Simulation summary

NbCo$_4$Al (F$\bar{4}$3m, cubic), Zn$_{\mathrm{Al}}$, 1-in-4 replacement / DFT-HSE06 / average DOS within approximately ±0.4 eV of the Fermi level: 0.362 states/eV per atom / degree of spin polarisation around E$_F$: -24.57 % / total spin moment per cell: 24.29 μB / largest atomic spin magnetic moment: 1.984 μB
Na$_4$UO$_5$ (I4/m, tetragonal), (001) surface, thickness t = 6.9 Å / N12 / electron affinity: 2.18 eV
Ag$_2$Zn$_8$Ga (C2/m, monoclinic), (100) surface, thickness t = 13.4 Å / DFT-PBEsol / vacuum work function: 4.26 eV
Si$_2$C (P2/m, monoclinic), neutral Va$_{\mathrm{C}}$ (next to 1 C), supercell of 24 atoms / DFT-r2SCAN / average DOS within approximately ±0.4 eV of the Fermi level: 0.174 states/eV per atom
SrZn$_2$In (R3m, rhombohedral) / PET-OMat-S (machine-learned potential) / polycrystalline shear modulus in the Voigt-Reuss-Hill approximation: 20.08 GPa / polycrystalline Young's modulus (Hill): 51.24 GPa / second-order elastic constant C$_{11}$: 74.80 GPa / second-order elastic constant C$_{12}$: 30.15 GPa / second-order elastic constant C$_{13}$: 21.57 GPa / second-order elastic constant C$_{33}$: 53.62 GPa
SrHfO$_3$ (Cmcm, orthorhombic), Ca$_{\mathrm{Sr}}$ (4-fold site), 1-in-8 replacement / optB88-vdW (remark: doubtful: it includes the strain energy of another functional's geometry) / ΔE$_{sub}$: 0.25 eV
CsCl-type CoSi, W$_{\mathrm{Co}}$, 12.5% W-doped / DFT-r2SCAN / average DOS within approximately ±0.4 eV of the Fermi level: 0.291 states/eV per atom / degree of spin polarisation around E$_F$: 9.72 % / total spin moment per cell: 5.065 μB / largest atomic spin magnetic moment: 0.989 μB
ordered In$_{0.5}$Al$_{0.125}$Ga$_{0.375}$S$_{0.75}$Se$_{0.25}$, nanosheet / DFT (LDA) / conduction-band effective mass: 0.21 m_0
B2 MnPd (Pm$\bar{3}$m, cubic), Ag$_{\mathrm{Pd}}$, 1-in-16 replacement / PBEsol+DMFT / long-time d-shell moment in the paramagnet (maximum over sites): 3.907 μB / instantaneous d-shell moment (maximum over sites): 3.991 μB
Sr2MgPd4Si3 (P-4m2), neutral Mg-on-Si antisite (5-fold site), 40-atom cell / DFT-r2SCAN / average outward breathing displacement of the defect's nearest neighbours: 0.294 Å / max. displacement of host atoms: 0.339 Å
LaZrNi$_8$B$_2$ (P6/mmm, hexagonal), Cu$_{\mathrm{Ni}}$ (12-fold site), 1-in-24 replacement / DFT-PBEsol / average DOS within approximately ±0.4 eV of the Fermi level: 0.611 states/eV per atom
Sc$_6$WSb$_2$ (P$\bar{6}$2m, hexagonal), (10$\bar{1}$0) surface, thickness t = 13.1 Å / DFT-PBEsol / vacuum work function: 3.19 eV
MnNi$_2$Zn (Fm$\bar{3}$m, cubic), (110) surface, thickness t = 8.0 Å / r²SCAN+rVV10 / average DOS within approximately ±0.2 eV of the Fermi level: 0.559 states/eV per atom / largest atomic spin magnetic moment: 4.023 μB
AsP$_2$S$_6$ (P$\bar{3}$1m, trigonal) / r²SCAN+D3(BJ) / density ρ: 3.226 g/cc / avg. NN distance r$_{NN}$: 2.322 Å / cell parameter a: 5.766 Å / c: 5.885 Å / mean separation ⟨d⟩ between arsenic and its 6 closest neighbors: 2.498 Å / mean separation ⟨d⟩ between phosphorus and its 6 closest neighbors: 2.300 Å
Rh$_4$NiZn (C2/m, monoclinic) / DFT-PBEsol / atomic volume: 13.0 Å3/atom
PuGa6 (P4/nbm) / DFT-PBEsol (remark: not the ground state) / average DOS within approximately ±0.4 eV of the Fermi level: 1.171 states/eV per atom / degree of spin polarisation around E$_F$: 74.64 % / largest atomic spin magnetic moment: 5.018 μB
MgPt$_9$Al$_2$ (P4/mmm, tetragonal), Ga$_{\mathrm{Al}}$, 1-in-8 replacement / DFT-r2SCAN / cell parameter a: 3.906 Å / c: 11.71 Å / mean dopant–neighbour distance over the 12 closest atoms: 2.764 Å / volumetric strain based on volume per atom: 0.127 %
MgCN$_2$ (R$\bar{3}$m, rhombohedral), (10$\bar{1}$0) surface, thickness t = 5.6 Å / r²SCAN+rVV10 (remark: doubtful: the cells may differ in a second way, such as a distortion that only some of them made, so their differences needn't come from the stated change) / electron affinity: 3.76 eV
NiCuF$_6$ (R$\bar{3}$, rhombohedral), (11$\bar{2}$0) surface, thickness t = 9.7 Å / DFT-HSE06 (remark: doubtful: the run may have ended in a false, metastable or unconverged electronic or spin state) / calculated bandgap energy: 2.06 eV
UNiSb$_2$ (P4/nmm, tetragonal), (100) surface, thickness t = 8.6 Å / vdW-DF2 (remark: doubtful: it includes the strain energy of another functional's geometry) / surface energy: 0.59 J/m2
Sn3Sb2As (I4/mmm), (001) surface, 17.9 Å film / HSE12 (remark: doubtful) / average DOS within approximately ±0.2 eV of the Fermi level: 0.401 states/eV per atom
Hf$_8$C$_2$N$_3$ (C2/m, monoclinic), (110) surface, thickness t = 11.0 Å / PET-OMat-S (machine-learned potential) / surface energy: 1.92 J/m2
NbNiSn (F$\bar{4}$3m, cubic), neutral Va$_{\mathrm{Nb}}$, supercell of 24 atoms / DFT-HSE06 / average DOS within approximately ±0.4 eV of the Fermi level: 0.459 states/eV per atom
CaAu$_2$Al (Pnma, orthorhombic), (100) surface, thickness t = 11.2 Å / vdW-DF2 / average DOS within approximately ±0.2 eV of the Fermi level: 0.481 states/eV per atom